## PdRh3B2 [No. 12]
DFT (r2SCAN) results
Rh 4d PDOS per atom integrated over occupied states: 8.2
DOS-weighted average of E − EF over occupied Rh 4d states: -2.91 eV
Pd 4d PDOS per atom integrated over occupied states: 9.2
DOS-weighted average of E − EF over occupied Pd 4d states: -2.90 eV
B 2p PDOS per atom integrated over occupied states: 2.3
DOS-weighted average of E − EF over occupied B 2p states: -4.49 eV

## C18H13F3INO2 [P-1]
r2SCAN+rVV10 results
C 2p PDOS per atom integrated over occupied states: 2.6
carbon 2p band centre (filled states only, valence band top at zero): -5.22 eV
H 1s PDOS per atom integrated over occupied states: 0.7
hydrogen 1s band centre (filled states only, valence band top at zero): -5.66 eV
O 2p PDOS per atom integrated over occupied states: 4.1
oxygen 2p band centre (filled states only, valence band top at zero): -4.63 eV

## PbK2Cl4F2 [No. 12]
r2SCAN+rVV10 results
Cl 3p PDOS per atom integrated over occupied states: 5.5
chlorine 3p band centre (filled states only, valence band top at zero): -1.17 eV
F 2p PDOS per atom integrated over occupied states: 5.6
fluorine 2p band centre (filled states only, valence band top at zero): -2.17 eV

## Al3Cu2NiZr2Sc [No. 38]
DFT (r2SCAN) results
Sc 3d PDOS per atom integrated over occupied states: 1.8
DOS-weighted average of E − EF over occupied Sc 3d states: -1.78 eV
Zr 4d PDOS per atom integrated over occupied states: 3.2
DOS-weighted average of E − EF over occupied Zr 4d states: -1.89 eV
Ni 3d PDOS per atom integrated over occupied states: 8.9
DOS-weighted average of E − EF over occupied Ni 3d states: -2.28 eV

## Ga6Au2Pd [No. 71]
DFT (r2SCAN) results
Ga 4p PDOS per atom integrated over occupied states: 2.0
DOS-weighted average of E − EF over occupied Ga 4p states: -3.82 eV

## C16H18N2O3S [No. 2]
r2SCAN+rVV10 results
C 2p PDOS per atom integrated over occupied states: 2.7
carbon 2p band centre (filled states only, valence band top at zero): -4.97 eV
H 1s PDOS per atom integrated over occupied states: 0.7
hydrogen 1s band centre (filled states only, valence band top at zero): -5.21 eV
O 2p PDOS per atom integrated over occupied states: 4.5
oxygen 2p band centre (filled states only, valence band top at zero): -4.02 eV

## Ti4Ta2NbMo2 [P-1]
DFT (r2SCAN) results
Mo 4d PDOS per atom integrated over occupied states: 5.5
DOS-weighted average of E − EF over occupied Mo 4d states: -1.83 eV

## AmLiCs2Cl6 [No. 225]
r2SCAN+rVV10 results
Cs 5p PDOS per atom integrated over occupied states: 6.0
cesium 5p band centre (filled states only, valence band top at zero): -7.31 eV
Am 6d PDOS per atom integrated over occupied states: 1.9
Am 5f PDOS per atom integrated over occupied states: 6.3
americium 5f band centre (filled states only, valence band top at zero): -0.67 eV
Cl 3p PDOS per atom integrated over occupied states: 5.5

## Ta3Fe8Al [P3m1]
DFT (r2SCAN) results
Ta 5d PDOS per atom integrated over occupied states: 4.1
DOS-weighted average of E − EF over occupied Ta 5d states: -2.73 eV
Fe 3d PDOS per atom integrated over occupied states: 6.8
DOS-weighted average of E − EF over occupied Fe 3d states: -2.63 eV
Al 3p PDOS per atom integrated over occupied states: 2.6
DOS-weighted average of E − EF over occupied Al 3p states: -3.72 eV

## VGd4O4Se4 [No. 12]
DFT (r2SCAN) results
O 2p PDOS per atom integrated over occupied states: 4.8
oxygen 2p band centre (filled states only, valence band top at zero): -3.92 eV
Se 4p PDOS per atom integrated over occupied states: 4.7
selenium 4p band centre (filled states only, valence band top at zero): -1.73 eV

## Ag2Sr2SeSF2 [No. 99]
DFT (r2SCAN) results
Ag 4d PDOS per atom integrated over occupied states: 9.9
silver 4d band centre (filled states only, valence band top at zero): -3.55 eV
Se 4p PDOS per atom integrated over occupied states: 5.1
selenium 4p band centre (filled states only, valence band top at zero): -2.08 eV
S 3p PDOS per atom integrated over occupied states: 5.2
sulfur 3p band centre (filled states only, valence band top at zero): -2.34 eV

## LaPdBi [P63/mmc]
r2SCAN+rVV10 results
La 5d PDOS per atom integrated over occupied states: 2.0
DOS-weighted average of E − EF over occupied La 5d states: -2.83 eV
La 4f PDOS per atom integrated over occupied states: 0.2
DOS-weighted average of E − EF over occupied La 4f states: -2.01 eV
Pd 4d PDOS per atom integrated over occupied states: 9.4
DOS-weighted average of E − EF over occupied Pd 4d states: -3.32 eV

## CuPt14Ge [No. 65]
DFT (r2SCAN) results
Pt 5d PDOS per atom integrated over occupied states: 8.9
DOS-weighted average of E − EF over occupied Pt 5d states: -3.32 eV
Cu 3d PDOS per atom integrated over occupied states: 9.7
DOS-weighted average of E − EF over occupied Cu 3d states: -2.34 eV
Ge 4s PDOS per atom integrated over occupied states: 1.5
DOS-weighted average of E − EF over occupied Ge 4s states: -9.42 eV

## BaPtCuSb2 [P4/nmm]
DFT (r2SCAN) results
Ba 5p PDOS per atom integrated over occupied states: 6.0
DOS-weighted average of E − EF over occupied Ba 5p states: -13.54 eV
Pt 5d PDOS per atom integrated over occupied states: 9.1
DOS-weighted average of E − EF over occupied Pt 5d states: -3.61 eV
Cu 3d PDOS per atom integrated over occupied states: 9.8
DOS-weighted average of E − EF over occupied Cu 3d states: -2.76 eV

## RhNiTe4 [No. 12]
r2SCAN+rVV10 results
Te 5p PDOS per atom integrated over occupied states: 4.1
DOS-weighted average of E − EF over occupied Te 5p states: -3.44 eV

## M'-type TaYbO4
DFT (r2SCAN) results
O 2p PDOS per atom integrated over occupied states: 4.9
oxygen 2p band centre (filled states only, valence band top at zero): -2.55 eV

## KScC2O6 [No. 148]
DFT (r2SCAN) results
O 2p PDOS per atom integrated over occupied states: 4.8
oxygen 2p band centre (filled states only, valence band top at zero): -3.02 eV

## Sm3NS3 [Pnma]
DFT (r2SCAN) results
Sm 5d PDOS per atom integrated over occupied states: 1.7
samarium 5d band centre (filled states only, valence band top at zero): -2.74 eV
N 2p PDOS per atom integrated over occupied states: 4.0
nitrogen 2p band centre (filled states only, valence band top at zero): -1.11 eV
S 3p PDOS per atom integrated over occupied states: 4.8
sulfur 3p band centre (filled states only, valence band top at zero): -2.16 eV

## SmNaP2S6 [No. 14]
DFT (r2SCAN) results
Sm 5d PDOS per atom integrated over occupied states: 1.7
P 3p PDOS per atom integrated over occupied states: 2.9
S 3p PDOS per atom integrated over occupied states: 4.6
sulfur 3p band centre (filled states only, valence band top at zero): -2.12 eV

## PdRhSrSb2 [No. 129]
DFT (r2SCAN) results
Sb 5p PDOS per atom integrated over occupied states: 3.6
DOS-weighted average of E − EF over occupied Sb 5p states: -3.41 eV

## Ni3Pb2S2 [R-3m]
DFT (r2SCAN) results
S 3p PDOS per atom integrated over occupied states: 4.6
DOS-weighted average of E − EF over occupied S 3p states: -4.40 eV

## C8H20AgBiI5N [No. 2]
r2SCAN+rVV10 results
C 2p PDOS per atom integrated over occupied states: 3.1
carbon 2p band centre (filled states only, valence band top at zero): -5.11 eV
N 2p PDOS per atom integrated over occupied states: 3.0
nitrogen 2p band centre (filled states only, valence band top at zero): -7.24 eV
H 1s PDOS per atom integrated over occupied states: 0.7
hydrogen 1s band centre (filled states only, valence band top at zero): -5.44 eV

## ZnRu5V4 [No. 123]
DFT (r2SCAN) results
V 3d PDOS per atom integrated over occupied states: 3.8
DOS-weighted average of E − EF over occupied V 3d states: -2.91 eV
Ru 4d PDOS per atom integrated over occupied states: 7.4
DOS-weighted average of E − EF over occupied Ru 4d states: -3.38 eV
Zn 3d PDOS per atom integrated over occupied states: 10
DOS-weighted average of E − EF over occupied Zn 3d states: -7.32 eV

## NbCeO4Cl [No. 12]
DFT (r2SCAN) results
Ce 5d PDOS per atom integrated over occupied states: 1.4
cerium 5d band centre (filled states only, valence band top at zero): -2.87 eV
Ce 4f PDOS per atom integrated over occupied states: 0.9
cerium 4f band centre (filled states only, valence band top at zero): -1.55 eV
Nb 4d PDOS per atom integrated over occupied states: 2.6
niobium 4d band centre (filled states only, valence band top at zero): -3.29 eV